Calculated properties

DFT (PBEsol) run on ZrNi2As2 [I4/mmm] finished: mean density of states in a window of roughly ±0.2 eV centred on E_F = 0.528 states/eV per atom
DFT (r2SCAN) run on YNiLi [Pmma, #51] finished: mean density of states in a window of roughly ±0.2 eV centred on E_F = 0.705 states/eV per atom
DFT (r2SCAN) run on MnAgIn₂Te₄ [I4̄2m, #121] finished: mean density of states in a window of roughly ±0.2 eV centred on E_F = 0.380 states/eV per atom, near-E_F spin polarization = -53.52 %, elastic stiffness constant C11 = 45.26 GPa, elastic stiffness constant C12 = 28.95 GPa, elastic stiffness constant C13 = 31.73 GPa, elastic stiffness constant C33 = 39.49 GPa
DFT-LDA run on WIr₅ [Amm2, #38] finished: mean density of states in a window of roughly ±0.2 eV centred on E_F = 0.797 states/eV per atom